Relaxed structures from a DFT study of a Ga vacancy near the interface of pseudomorphic Al0.25Ga0.75N on GaN(0001)

They can include metastable forms and reference structures, such as a clean host or a free molecule. Learned potentials proposed many of the starting structures, and made any amorphous part.

A periodic cell (Al20Ga139N160, charge +2, net moment 1 μB), relaxed in r2SCAN:
319
Lattice="12.7344 0 0 0 11.0283 0 0 0 25.7721" pbc="T T T"
N 0 1.839 0.714
N 3.184 1.837 0.67
N 6.369 1.839 0.713
N 9.553 1.838 0.668
N 1.59 4.592 0.715
N 4.778 4.593 0.714
N 7.959 4.592 0.713
N 11.145 4.594 0.713
N 0 7.351 0.671
N 3.184 7.352 0.715
N 6.369 7.351 0.669
N 9.553 7.353 0.714
N 1.593 10.107 0.715
N 4.775 10.107 0.714
N 7.963 10.107 0.713
N 11.142 10.108 0.714
Ga 1.597 0.921 1.336
Ga 4.773 0.92 1.334
Ga 7.968 0.921 1.334
Ga 11.139 0.92 1.337
Ga 0.001 3.675 1.348
Ga 3.185 3.669 1.336
Ga 6.37 3.675 1.346
Ga 9.554 3.669 1.336
Ga 1.587 6.434 1.335
Ga 4.783 6.435 1.335
Ga 7.957 6.434 1.334
Ga 11.149 6.434 1.339
Ga 0.001 9.183 1.337
Ga 3.185 9.189 1.346
Ga 6.37 9.183 1.333
Ga 9.554 9.188 1.348
N 1.589 0.917 3.292
N 4.772 0.916 3.289
N 7.962 0.917 3.29
N 11.139 0.917 3.294
N 3.18 3.671 3.292
N 6.367 3.673 3.298
N 9.55 3.671 3.292
N 12.731 3.673 3.3
N 1.586 6.431 3.291
N 4.776 6.432 3.292
N 7.958 6.431 3.29
N 11.143 6.43 3.296
N 3.18 9.188 3.296
N 6.367 9.185 3.289
N 9.55 9.186 3.3
N 12.731 9.184 3.293
Ga 3.179 1.833 3.928
Ga 6.365 1.833 3.924
Ga 9.548 1.836 3.935
Ga 12.729 1.835 3.932
Ga 1.586 4.593 3.929
Ga 4.771 4.592 3.926
Ga 7.958 4.593 3.928
Ga 11.137 4.592 3.935
Ga 3.176 7.349 3.925
Ga 6.367 7.35 3.928
Ga 9.547 7.348 3.933
Ga 12.73 7.349 3.936
Ga 1.585 10.107 3.928
Ga 4.773 10.104 3.924
Ga 7.956 10.107 3.927
Ga 11.139 10.107 3.932
N 3.18 1.829 5.879
N 6.367 1.829 5.876
N 9.55 1.836 5.887
N 12.73 1.836 5.886
N 1.587 4.59 5.882
N 4.773 4.59 5.88
N 7.96 4.59 5.88
N 11.14 4.589 5.89
N 3.175 7.347 5.877
N 6.373 7.347 5.878
N 9.549 7.346 5.887
N 12.733 7.346 5.889
N 1.587 10.104 5.88
N 4.774 10.098 5.876
N 7.96 10.104 5.879
N 11.141 10.105 5.886
Ga 1.587 0.912 6.517
Ga 4.777 0.908 6.507
Ga 7.961 0.912 6.519
Ga 11.142 0.914 6.526
Ga -0.001 3.672 6.53
Ga 3.179 3.668 6.508
Ga 6.372 3.667 6.509
Ga 9.549 3.672 6.53
Ga 1.591 6.425 6.525
Ga 4.775 6.437 6.5
Ga 7.96 6.423 6.526
Ga 11.142 6.427 6.526
Ga -0.001 9.185 6.525
Ga 3.181 9.185 6.516
Ga 6.371 9.185 6.516
Ga 9.551 9.184 6.524
N 4.772 6.447 8.445
N 1.582 0.911 8.468
N 4.774 0.899 8.455
N 7.96 0.91 8.468
N 11.139 0.915 8.477
N 3.177 3.662 8.459
N 6.366 3.662 8.462
N 9.541 3.674 8.487
N 12.733 3.672 8.49
N 1.589 6.419 8.483
N 7.957 6.416 8.483
N 11.14 6.427 8.477
N 3.175 9.184 8.469
N 6.371 9.183 8.466
N 9.548 9.182 8.478
N 12.73 9.183 8.478
Ga 4.771 4.608 9.043
Ga 3.184 1.816 9.084
Ga 6.36 1.818 9.093
Ga 9.545 1.833 9.117
Ga 12.728 1.829 9.117
Ga 1.598 4.581 9.118
Ga 7.944 4.579 9.13
Ga 11.133 4.592 9.123
Ga 3.18 7.348 9.103
Ga 6.366 7.348 9.1
Ga 9.548 7.344 9.114
Ga 12.729 7.346 9.113
Ga 1.586 10.105 9.111
Ga 4.774 10.092 9.099
Ga 7.956 10.105 9.114
Ga 11.138 10.105 9.116
N 3.195 1.806 11.03
N 6.35 1.809 11.043
N 4.765 4.643 10.967
N 4.777 10.073 11.049
N 9.542 1.836 11.063
N 12.73 1.832 11.075
N 1.625 4.569 11.106
N 7.911 4.563 11.116
N 11.133 4.595 11.074
N 0.003 7.346 11.069
N 3.177 7.346 11.063
N 6.369 7.345 11.051
N 9.547 7.338 11.067
N 1.587 10.111 11.068
N 7.955 10.108 11.07
N 11.141 10.108 11.07
Ga 3.262 3.647 11.62
Ga 6.272 3.654 11.636
Ga 1.597 0.924 11.696
Ga 4.774 0.868 11.696
Ga 7.953 0.924 11.7
Ga 11.129 0.921 11.716
Ga 12.729 3.671 11.687
Ga 1.594 6.426 11.687
Ga 4.777 6.443 11.676
Ga 7.952 6.409 11.701
Ga 11.141 6.43 11.709
Ga 3.177 9.184 11.689
Ga 6.373 9.175 11.701
Ga 9.547 9.183 11.697
Ga 12.732 9.192 11.702
Ga 9.528 3.671 11.75
N 3.867 3.395 13.494
N 5.56 3.402 13.469
N 9.651 3.585 13.643
N 0.022 3.676 13.642
N 7.936 6.651 13.612
N 3.157 9.174 13.639
N 9.556 9.213 13.647
N 4.745 0.757 13.652
N 11.113 0.942 13.676
N 1.649 0.975 13.662
N 7.954 0.974 13.665
N 1.56 6.474 13.664
N 4.802 6.528 13.657
N 11.188 6.466 13.673
N 6.388 9.149 13.662
N 0.005 9.181 13.665
Al 3.281 1.731 14.267
Ga 0.003 1.835 14.294
Ga 6.28 1.753 14.284
Al 9.531 1.858 14.285
Ga 11.076 4.612 14.295
Ga 3.165 7.383 14.309
Al 6.364 7.39 14.304
Ga 9.577 7.368 14.301
Al 12.716 7.402 14.278
Ga 4.772 10.016 14.303
Ga 1.595 10.13 14.285
Ga 7.959 10.127 14.285
Ga 11.143 10.127 14.291
Ga 1.34 4.758 14.394
Ga 4.819 4.824 14.446
N 3.196 1.843 16.151
N 9.553 1.834 16.176
N 0.005 1.879 16.245
N 6.352 1.877 16.227
N 11.191 4.588 16.245
N 0.01 7.359 16.169
N 6.362 7.363 16.185
N 9.563 7.401 16.247
N 1.628 10.102 16.241
N 7.99 10.102 16.241
N 11.118 10.096 16.245
N 1.569 4.586 16.256
N 4.805 4.62 16.314
N 3.185 7.395 16.258
N 4.745 10.077 16.258
N 7.93 4.583 16.438
Ga 9.574 3.662 16.836
Ga 7.964 6.467 16.845
Al 9.555 9.204 16.85
Ga 1.602 0.929 16.852
Ga 4.77 0.909 16.863
Ga 7.965 0.933 16.851
Ga 11.137 0.923 16.855
Ga 3.19 3.656 16.86
Al 6.349 3.656 16.863
Al 12.721 3.665 16.869
Ga 11.153 6.444 16.862
Ga 1.59 6.471 16.889
Ga 4.786 6.486 16.92
Ga 0.003 9.197 16.858
Al 3.18 9.201 16.865
Ga 6.377 9.197 16.87
N 0.005 3.681 18.744
N 6.361 3.673 18.748
N 3.182 9.194 18.749
N 9.553 9.198 18.738
N 1.629 0.945 18.804
N 4.743 0.939 18.809
N 7.991 0.945 18.804
N 11.114 0.942 18.808
N 3.183 3.641 18.803
N 9.562 3.641 18.807
N 1.562 6.456 18.823
N 4.808 6.467 18.846
N 7.928 6.464 18.811
N 11.18 6.459 18.811
N 0.004 9.157 18.809
N 6.371 9.159 18.818
Ga 0.002 1.846 19.419
Al 3.185 1.84 19.419
Ga 6.37 1.841 19.424
Al 9.554 1.841 19.411
Ga 1.587 4.594 19.427
Ga 4.78 4.597 19.427
Ga 7.96 4.596 19.407
Ga 11.15 4.599 19.42
Ga 3.181 7.372 19.443
Al 6.376 7.364 19.432
Ga 9.555 7.368 19.418
Al 12.733 7.36 19.424
Ga 1.597 10.114 19.422
Ga 4.771 10.108 19.425
Ga 7.97 10.114 19.42
Ga 11.139 10.111 19.417
N 3.185 1.842 21.303
N 9.552 1.841 21.299
N 0.002 7.356 21.307
N 6.372 7.357 21.314
N 0.002 1.879 21.372
N 6.368 1.877 21.375
N 1.562 4.579 21.376
N 4.808 4.579 21.376
N 7.928 4.579 21.366
N 11.178 4.58 21.373
N 3.183 7.394 21.387
N 9.554 7.394 21.372
N 1.626 10.095 21.375
N 4.744 10.093 21.377
N 7.995 10.095 21.373
N 11.112 10.093 21.372
Ga 1.599 0.927 21.979
Ga 4.77 0.926 21.98
Ga 7.969 0.926 21.977
Ga 11.137 0.925 21.975
Al 0.001 3.678 21.978
Ga 3.185 3.67 21.982
Al 6.371 3.679 21.976
Ga 9.552 3.671 21.973
Ga 1.584 6.439 21.984
Ga 4.785 6.44 21.982
Ga 7.957 6.438 21.977
Ga 11.15 6.44 21.978
Ga 0.001 9.187 21.979
Al 3.184 9.196 21.984
Ga 6.371 9.188 21.981
Al 9.553 9.194 21.977
N 1.626 0.941 23.934
N 4.741 0.941 23.934
N 7.994 0.941 23.933
N 11.108 0.94 23.931
N 3.184 3.637 23.935
N 9.551 3.637 23.93
N 0 3.677 23.87
N 6.368 3.678 23.869
N 1.556 6.454 23.937
N 4.81 6.454 23.936
N 7.926 6.454 23.933
N 11.177 6.454 23.933
N 0 9.152 23.934
N 3.183 9.193 23.874
N 6.368 9.152 23.935
N 9.552 9.191 23.87
Ga -0.001 1.843 24.532
Al 3.183 1.839 24.542
Ga 6.368 1.844 24.53
Al 9.552 1.84 24.54
Ga 1.587 4.593 24.534
Ga 4.78 4.594 24.532
Ga 7.957 4.594 24.53
Ga 11.145 4.594 24.531
Ga 3.183 7.357 24.533
Al 6.369 7.353 24.541
Ga 9.551 7.357 24.532
Al 12.733 7.354 24.543
Ga 1.594 10.109 24.533
Ga 4.772 10.109 24.533
Ga 7.964 10.109 24.531
Ga 11.139 10.109 24.532

A periodic cell (Al20Ga139N160, charge +3), relaxed in r2SCAN:
319
Lattice="12.7344 0 0 0 11.0283 0 0 0 25.7721" pbc="T T T"
N 0.001 1.84 0.718
N 3.185 1.838 0.675
N 6.368 1.841 0.721
N 9.551 1.839 0.674
N 1.592 4.594 0.719
N 4.779 4.594 0.721
N 7.957 4.594 0.721
N 11.144 4.594 0.718
N 0.001 7.352 0.673
N 3.185 7.353 0.72
N 6.368 7.351 0.675
N 9.55 7.353 0.718
N 1.594 10.108 0.719
N 4.775 10.109 0.72
N 7.961 10.109 0.719
N 11.142 10.108 0.718
Ga 1.597 0.922 1.344
Ga 4.771 0.922 1.347
Ga 7.965 0.922 1.347
Ga 11.138 0.922 1.343
Ga 3.185 3.67 1.347
Ga 9.552 3.67 1.346
Ga 1.587 6.436 1.344
Ga 4.781 6.435 1.347
Ga 7.955 6.436 1.347
Ga 11.149 6.436 1.343
Ga 0 9.184 1.344
Ga 6.368 9.184 1.344
Ga 0.001 3.675 1.355
Ga 6.368 3.676 1.361
Ga 3.184 9.19 1.356
Ga 9.552 9.19 1.355
N 1.593 0.919 3.299
N 4.774 0.92 3.304
N 7.959 0.919 3.303
N 11.14 0.919 3.298
N -0.001 3.675 3.305
N 3.184 3.674 3.304
N 6.367 3.675 3.314
N 9.549 3.674 3.302
N 1.589 6.434 3.299
N 4.777 6.432 3.303
N 7.957 6.432 3.303
N 11.144 6.434 3.297
N -0.001 9.187 3.298
N 3.183 9.19 3.307
N 6.367 9.187 3.299
N 9.55 9.19 3.305
Ga 3.181 1.836 3.931
Ga 6.367 1.836 3.935
Ga 9.552 1.836 3.931
Ga 12.733 1.836 3.929
Ga 1.59 4.596 3.928
Ga 4.774 4.595 3.934
Ga 7.96 4.595 3.933
Ga 11.143 4.596 3.927
Ga -0.001 7.352 3.933
Ga 3.181 7.351 3.928
Ga 6.367 7.352 3.931
Ga 9.553 7.351 3.928
Ga 1.589 10.109 3.928
Ga 4.776 10.107 3.928
Ga 7.959 10.107 3.929
Ga 11.143 10.109 3.929
N 3.18 1.835 5.892
N 6.367 1.837 5.906
N 9.552 1.835 5.89
N 12.732 1.837 5.889
N 1.588 4.595 5.889
N 4.775 4.593 5.906
N 7.957 4.593 5.902
N 11.142 4.595 5.887
N 3.18 7.351 5.89
N 6.366 7.353 5.891
N 9.552 7.351 5.887
N 12.732 7.351 5.891
N 1.589 10.108 5.889
N 4.774 10.105 5.891
N 7.959 10.105 5.891
N 11.141 10.108 5.89
Ga 1.585 0.916 6.512
Ga 4.767 0.912 6.505
Ga 7.967 0.912 6.508
Ga 11.143 0.915 6.515
Ga 3.173 3.672 6.505
Ga 6.368 3.676 6.517
Ga 9.558 3.672 6.506
Ga 12.73 3.674 6.514
Ga 1.587 6.432 6.512
Ga 4.773 6.441 6.506
Ga 7.961 6.44 6.506
Ga 11.141 6.431 6.516
Ga 3.178 9.19 6.511
Ga 6.367 9.19 6.514
Ga 9.553 9.187 6.515
Ga 12.731 9.188 6.513
N 1.586 0.918 8.477
N 4.764 0.909 8.478
N 7.968 0.908 8.48
N 11.139 0.917 8.48
N 3.169 3.671 8.478
N 6.367 3.675 8.533
N 9.56 3.67 8.471
N 12.728 3.673 8.482
N 1.587 6.431 8.478
N 4.772 6.444 8.479
N 7.961 6.443 8.472
N 11.139 6.429 8.48
N 3.177 9.19 8.48
N 6.366 9.186 8.482
N 9.552 9.185 8.482
N 12.73 9.188 8.477
Ga 6.367 1.793 9.046
Ga 4.736 4.615 9.045
Ga 3.171 1.831 9.092
Ga 9.557 1.838 9.105
Ga 12.729 1.835 9.102
Ga 1.576 4.597 9.098
Ga 8.004 4.619 9.057
Ga 11.142 4.595 9.11
Ga 3.17 7.355 9.095
Ga 6.373 7.352 9.104
Ga 9.555 7.351 9.111
Ga 12.728 7.352 9.098
Ga 1.582 10.109 9.097
Ga 4.771 10.095 9.096
Ga 7.963 10.095 9.101
Ga 11.143 10.108 9.103
N 3.179 1.836 11.065
N 6.366 1.814 11.08
N 9.546 1.844 11.07
N 12.729 1.834 11.069
N 1.587 4.595 11.07
N 4.754 4.603 11.079
N 7.978 4.605 11.065
N 11.126 4.593 11.075
N 3.178 7.348 11.067
N 6.372 7.342 11.072
N 9.542 7.336 11.076
N 12.73 7.351 11.062
N 1.584 10.112 11.065
N 4.777 10.105 11.07
N 7.955 10.102 11.073
N 11.141 10.108 11.069
Ga 6.376 3.68 11.248
Ga 1.578 0.916 11.693
Ga 4.754 0.907 11.671
Ga 7.983 0.904 11.674
Ga 11.139 0.916 11.697
Ga 3.159 3.664 11.671
Ga 12.717 3.673 11.68
Ga 1.579 6.436 11.687
Ga 11.142 6.43 11.695
Ga 4.775 6.456 11.673
Ga 3.171 9.192 11.666
Ga 6.369 9.181 11.691
Ga 9.557 9.176 11.681
Ga 12.729 9.186 11.692
Ga 9.543 3.675 11.754
Ga 7.96 6.423 11.755
N 12.727 3.672 13.638
N 3.168 9.202 13.627
N 9.569 9.177 13.639
N 1.625 0.945 13.664
N 4.736 0.942 13.654
N 8.004 0.92 13.657
N 11.112 0.924 13.668
N 3.182 3.635 13.653
N 9.597 3.604 13.679
N 11.184 6.449 13.667
N 1.561 6.452 13.663
N 4.8 6.471 13.656
N 7.926 6.509 13.682
N 0.006 9.153 13.662
N 6.357 9.158 13.67
Al 3.167 1.834 14.278
Al 9.567 1.845 14.263
Ga 12.726 1.837 14.272
Ga 1.529 4.608 14.275
Ga 11.113 4.6 14.258
Al 6.383 7.349 14.265
Ga 9.555 7.319 14.259
Ga 3.137 7.396 14.28
Al 12.728 7.357 14.265
Ga 7.989 10.043 14.275
Ga 1.574 10.121 14.278
Ga 4.751 10.062 14.276
Ga 11.153 10.102 14.271
Ga 6.38 1.485 14.369
Ga 4.475 4.779 14.37
N 7.783 4.503 14.726
N 7.907 4.575 15.914
N 3.182 1.841 16.164
N 9.55 1.826 16.163
N 0.002 1.88 16.235
N 6.365 1.854 16.22
N 1.569 4.585 16.229
N 4.792 4.586 16.219
N 11.193 4.591 16.232
N 0.006 7.352 16.162
N 3.188 7.389 16.233
N 6.357 7.357 16.164
N 9.574 7.396 16.232
N 1.625 10.093 16.234
N 4.738 10.092 16.23
N 7.993 10.091 16.235
N 11.124 10.09 16.233
Al 0.026 3.675 16.846
Al 9.576 9.211 16.848
Ga 1.586 0.914 16.856
Ga 4.719 0.895 16.879
Ga 7.998 0.902 16.883
Ga 11.171 0.895 16.855
Ga 3.136 3.648 16.878
Al 6.226 3.594 16.852
Ga 9.759 3.56 16.899
Ga 1.583 6.445 16.859
Ga 11.17 6.447 16.863
Ga 4.775 6.476 16.885
Ga 7.966 6.663 16.897
Ga 0.009 9.18 16.855
Al 3.171 9.192 16.854
Ga 6.357 9.216 16.862
N 0.003 3.679 18.728
N 6.38 3.682 18.682
N 3.187 9.192 18.733
N 9.552 9.19 18.729
N 1.628 0.941 18.8
N 4.747 0.942 18.804
N 7.992 0.937 18.806
N 11.111 0.941 18.798
N 3.191 3.639 18.804
N 9.548 3.641 18.783
N 7.928 6.447 18.783
N 1.563 6.453 18.802
N 4.809 6.452 18.807
N 11.181 6.455 18.804
N 0.004 9.155 18.801
N 6.369 9.152 18.799
Ga 0.005 1.846 19.427
Al 3.18 1.836 19.43
Ga 6.372 1.836 19.431
Al 9.556 1.825 19.431
Ga 1.585 4.599 19.433
Ga 4.777 4.599 19.431
Ga 7.957 4.592 19.416
Ga 11.17 4.606 19.435
Al 0.008 7.359 19.424
Ga 3.176 7.367 19.434
Al 6.358 7.359 19.432
Ga 9.575 7.368 19.435
Ga 1.598 10.108 19.427
Ga 4.767 10.101 19.436
Ga 7.97 10.097 19.434
Ga 11.144 10.105 19.427
N 3.187 1.839 21.302
N 9.553 1.842 21.298
N 7.927 4.576 21.347
N 0.003 7.353 21.3
N 6.373 7.352 21.298
N 0.002 1.877 21.368
N 6.37 1.882 21.361
N 1.562 4.577 21.37
N 4.816 4.575 21.361
N 11.176 4.576 21.367
N 3.188 7.391 21.372
N 9.551 7.39 21.367
N 1.628 10.091 21.369
N 4.747 10.092 21.372
N 7.993 10.092 21.37
N 11.111 10.091 21.368
Ga 1.6 0.923 21.991
Ga 4.769 0.925 21.992
Ga 7.969 0.924 21.991
Ga 11.14 0.923 21.99
Al 0.004 3.675 21.99
Ga 3.185 3.667 21.992
Al 6.371 3.678 21.989
Ga 9.553 3.669 21.991
Ga 1.587 6.439 21.993
Ga 4.784 6.439 21.992
Ga 7.955 6.438 21.991
Ga 11.155 6.44 21.992
Ga 0.003 9.184 21.99
Al 3.185 9.192 21.991
Ga 6.37 9.184 21.995
Al 9.554 9.193 21.99
N 1.629 0.94 23.934
N 4.744 0.941 23.933
N 7.994 0.94 23.932
N 11.108 0.94 23.932
N 3.187 3.637 23.933
N 9.55 3.638 23.93
N 0.001 3.677 23.871
N 6.371 3.677 23.868
N 1.559 6.454 23.935
N 4.813 6.452 23.933
N 7.926 6.451 23.931
N 11.178 6.454 23.933
N 6.369 9.149 23.935
N 0.001 9.151 23.933
N 3.186 9.191 23.872
N 9.552 9.19 23.87
Ga 0.002 1.843 24.546
Ga 6.369 1.844 24.548
Ga 1.589 4.593 24.547
Ga 4.782 4.593 24.548
Ga 7.956 4.593 24.55
Ga 11.149 4.593 24.546
Ga 3.185 7.358 24.547
Ga 9.552 7.357 24.546
Ga 1.597 10.107 24.546
Ga 4.773 10.107 24.547
Ga 7.965 10.107 24.547
Ga 11.14 10.107 24.545
Al 3.186 1.839 24.554
Al 9.552 1.839 24.553
Al 0.002 7.353 24.553
Al 6.369 7.351 24.555

A periodic cell (Al20Ga139N160, charge +3), relaxed in r2SCAN:
319
Lattice="12.7344 0 0 0 11.0283 0 0 0 25.7721" pbc="T T T"
N 3.183 1.84 0.668
N 6.366 1.841 0.712
N 9.549 1.839 0.667
N 12.733 1.841 0.712
N 1.589 4.595 0.713
N 4.776 4.596 0.712
N 7.956 4.596 0.712
N 11.143 4.596 0.712
N 3.183 7.355 0.713
N 6.366 7.354 0.668
N 9.549 7.356 0.712
N 12.733 7.354 0.668
N 1.592 10.11 0.714
N 4.772 10.11 0.713
N 7.959 10.11 0.712
N 11.139 10.11 0.712
Ga 1.596 0.923 1.334
Ga 4.77 0.924 1.334
Ga 7.964 0.924 1.334
Ga 11.137 0.923 1.334
Ga 0 3.677 1.345
Ga 3.183 3.671 1.334
Ga 6.367 3.677 1.345
Ga 9.55 3.671 1.333
Ga 1.586 6.437 1.333
Ga 4.78 6.437 1.335
Ga 7.954 6.437 1.333
Ga 11.147 6.437 1.334
Ga -0.001 9.185 1.334
Ga 3.183 9.192 1.346
Ga 6.367 9.186 1.334
Ga 9.551 9.192 1.345
N 1.593 0.921 3.292
N 4.772 0.921 3.293
N 7.96 0.921 3.292
N 11.14 0.921 3.292
N -0.001 3.676 3.299
N 3.183 3.674 3.292
N 6.366 3.677 3.299
N 9.55 3.674 3.291
N 1.589 6.435 3.292
N 4.776 6.435 3.292
N 7.956 6.435 3.291
N 11.143 6.435 3.292
N -0.001 9.189 3.292
N 3.183 9.191 3.3
N 6.366 9.189 3.292
N 9.55 9.191 3.298
Ga 3.18 1.839 3.933
Ga 6.364 1.838 3.929
Ga 9.547 1.839 3.932
Ga 12.731 1.838 3.93
Ga 1.589 4.597 3.929
Ga 4.771 4.596 3.929
Ga 7.957 4.597 3.928
Ga 11.138 4.597 3.928
Ga 3.18 7.353 3.929
Ga 6.364 7.353 3.932
Ga 9.547 7.353 3.928
Ga 12.731 7.354 3.932
Ga 1.587 10.111 3.93
Ga 4.773 10.111 3.93
Ga 7.954 10.111 3.929
Ga 11.14 10.111 3.929
N 0.003 1.836 5.885
N 3.187 1.837 5.887
N 6.37 1.836 5.885
N 9.554 1.836 5.886
N 1.596 4.594 5.885
N 4.778 4.594 5.884
N 7.963 4.594 5.882
N 11.146 4.593 5.883
N 0.004 7.352 5.885
N 3.186 7.351 5.884
N 6.37 7.351 5.886
N 9.553 7.351 5.883
N 1.595 10.109 5.885
N 4.779 10.108 5.886
N 7.962 10.107 5.884
N 11.146 10.108 5.885
Ga 1.596 0.918 6.525
Ga 4.78 0.918 6.524
Ga 7.963 0.917 6.522
Ga 11.148 0.917 6.523
Ga 0.005 3.674 6.523
Ga 3.188 3.676 6.524
Ga 6.373 3.675 6.521
Ga 9.555 3.675 6.52
Ga 1.596 6.432 6.524
Ga 4.779 6.432 6.521
Ga 7.964 6.43 6.52
Ga 11.147 6.431 6.519
Ga 0.004 9.189 6.524
Ga 3.188 9.19 6.525
Ga 6.372 9.189 6.524
Ga 9.555 9.188 6.522
N 1.595 0.918 8.478
N 4.779 0.917 8.478
N 7.961 0.914 8.474
N 11.147 0.916 8.476
N 0.005 3.673 8.478
N 3.188 3.674 8.478
N 6.372 3.674 8.478
N 9.555 3.674 8.473
N 1.596 6.431 8.476
N 4.777 6.432 8.473
N 7.963 6.429 8.474
N 11.147 6.432 8.47
N 0.003 9.189 8.476
N 3.187 9.19 8.479
N 6.37 9.188 8.477
N 9.553 9.187 8.478
Ga 0.001 1.835 9.119
Ga 3.185 1.836 9.117
Ga 6.371 1.834 9.115
Ga 9.551 1.834 9.11
Ga 1.595 4.595 9.117
Ga 4.777 4.596 9.113
Ga 7.964 4.593 9.113
Ga 11.144 4.596 9.11
Ga 6.368 7.348 9.111
Ga 9.554 7.347 9.111
Ga 0.002 7.351 9.114
Ga 3.185 7.35 9.117
Ga 1.592 10.109 9.119
Ga 4.778 10.108 9.119
Ga 7.96 10.106 9.119
Ga 11.145 10.107 9.118
N 0.001 1.833 11.073
N 3.19 1.838 11.068
N 6.376 1.832 11.067
N 9.551 1.83 11.056
N 1.6 4.596 11.071
N 4.78 4.599 11.066
N 7.971 4.593 11.075
N 11.15 4.599 11.06
N 6.368 7.347 11.059
N 9.56 7.344 11.062
N 0.007 7.353 11.064
N 3.188 7.35 11.07
N 1.593 10.111 11.071
N 4.783 10.109 11.071
N 7.96 10.103 11.073
N 11.147 10.106 11.071
Ga 1.598 0.92 11.715
Ga 4.782 0.92 11.716
Ga 7.966 0.913 11.713
Ga 11.141 0.918 11.714
Ga 0.004 3.675 11.7
Ga 3.193 3.674 11.713
Ga 6.381 3.678 11.713
Ga 9.561 3.67 11.725
Ga 1.596 6.434 11.714
Ga 4.78 6.435 11.715
Ga 7.964 6.427 11.728
Ga 11.153 6.432 11.71
Ga 0.006 9.188 11.714
Ga 3.188 9.191 11.703
Ga 6.371 9.181 11.717
Ga 9.554 9.181 11.703
N 9.743 3.531 13.611
N 6.204 3.587 13.603
N 0.02 3.674 13.645
N 7.929 6.649 13.614
N 3.179 9.192 13.646
N 9.558 9.196 13.647
N 1.623 0.939 13.671
N 4.735 0.924 13.67
N 7.986 0.923 13.671
N 11.118 0.92 13.67
N 3.174 3.644 13.668
N 1.562 6.455 13.67
N 4.794 6.457 13.672
N 11.183 6.453 13.67
N 0.007 9.154 13.67
N 6.354 9.162 13.671
Al 3.182 1.84 14.284
Ga 6.377 1.825 14.306
Al 9.541 1.812 14.295
Ga 12.731 1.835 14.294
Ga 1.592 4.613 14.303
Ga 4.777 4.621 14.311
Ga 11.136 4.608 14.303
Ga 9.558 7.333 14.303
Al 0.005 7.354 14.282
Ga 3.177 7.359 14.297
Al 6.344 7.353 14.294
Ga 1.591 10.113 14.296
Ga 4.763 10.107 14.302
Ga 7.952 10.096 14.294
Ga 11.152 10.094 14.303
N 3.179 1.839 16.173
N 9.548 1.826 16.181
N 12.731 1.874 16.245
N 1.556 4.581 16.248
N 11.178 4.581 16.249
N -0.001 7.352 16.174
N 3.179 7.389 16.249
N 6.356 7.355 16.182
N 1.62 10.092 16.247
N 4.737 10.089 16.25
N 7.986 10.087 16.247
N 11.113 10.088 16.249
N 6.359 1.859 16.25
N 4.789 4.581 16.253
N 9.555 7.39 16.25
N 7.922 4.575 16.454
Al 6.337 3.659 16.833
Ga 9.557 3.661 16.825
Ga 7.949 6.447 16.831
Ga 1.594 0.922 16.855
Ga 4.758 0.916 16.857
Ga 7.959 0.916 16.858
Ga 11.139 0.918 16.857
Al 0.001 3.674 16.851
Ga 3.172 3.667 16.858
Ga 1.583 6.439 16.86
Ga 4.772 6.439 16.862
Ga 11.15 6.438 16.859
Ga 0.001 9.182 16.859
Al 3.177 9.19 16.854
Ga 6.361 9.187 16.858
Al 9.549 9.192 16.852
N 6.356 3.672 18.747
N 12.732 3.676 18.741
N 3.178 9.191 18.743
N 9.548 9.192 18.742
N 1.62 0.939 18.809
N 4.736 0.938 18.811
N 7.986 0.935 18.811
N 11.109 0.935 18.809
N 3.177 3.639 18.811
N 9.553 3.637 18.812
N 1.555 6.453 18.812
N 4.801 6.454 18.814
N 7.924 6.46 18.816
N 11.174 6.454 18.812
N 6.361 9.156 18.811
N 12.732 9.152 18.811
Al 3.177 1.838 19.414
Ga 6.362 1.834 19.413
Al 9.549 1.829 19.407
Ga 12.732 1.844 19.415
Ga 1.581 4.594 19.416
Ga 4.768 4.597 19.414
Ga 7.949 4.593 19.4
Ga 11.15 4.594 19.411
Al -0.001 7.355 19.415
Ga 3.175 7.362 19.418
Al 6.356 7.359 19.41
Ga 9.552 7.363 19.413
Ga 1.593 10.108 19.416
Ga 4.762 10.106 19.416
Ga 7.96 10.102 19.415
Ga 11.136 10.105 19.415
N 3.179 1.839 21.304
N 9.548 1.841 21.299
N 6.365 7.353 21.302
N 12.731 7.354 21.304
N 6.364 1.877 21.37
N 12.731 1.877 21.372
N 1.556 4.578 21.373
N 4.805 4.578 21.372
N 7.924 4.578 21.365
N 11.171 4.577 21.37
N 3.18 7.391 21.374
N 9.547 7.391 21.372
N 1.621 10.092 21.373
N 4.739 10.092 21.373
N 7.988 10.093 21.372
N 11.107 10.092 21.372
Ga 1.594 0.923 21.973
Ga 4.763 0.923 21.972
Ga 7.962 0.924 21.97
Ga 11.135 0.924 21.971
Ga 3.178 3.669 21.972
Al 6.364 3.678 21.969
Ga 9.546 3.671 21.97
Al 12.732 3.676 21.972
Ga 1.582 6.438 21.974
Ga 4.777 6.439 21.971
Ga 7.95 6.437 21.971
Ga 11.146 6.438 21.971
Al 3.179 9.192 21.975
Ga 6.363 9.186 21.972
Al 9.548 9.193 21.973
Ga 12.731 9.185 21.973
N 1.621 0.941 23.932
N 4.737 0.942 23.931
N 7.989 0.942 23.929
N 11.103 0.941 23.93
N 3.18 3.639 23.931
N 9.546 3.639 23.929
N 6.363 3.679 23.866
N 12.729 3.679 23.868
N 1.553 6.455 23.932
N 4.806 6.455 23.931
N 7.92 6.455 23.93
N 11.172 6.455 23.93
N 3.179 9.193 23.87
N 6.363 9.153 23.931
N 9.546 9.192 23.869
N 12.729 9.153 23.932
Al 3.178 1.84 24.537
Ga 6.362 1.845 24.527
Al 9.546 1.841 24.536
Ga 12.729 1.844 24.527
Ga 1.583 4.596 24.528
Ga 4.774 4.595 24.527
Ga 7.951 4.596 24.527
Ga 11.141 4.595 24.528
Ga 3.178 7.359 24.528
Al 6.363 7.354 24.537
Ga 9.546 7.358 24.528
Al 12.729 7.355 24.537
Ga 1.589 10.11 24.529
Ga 4.767 10.11 24.528
Ga 7.958 10.109 24.527
Ga 11.134 10.11 24.527
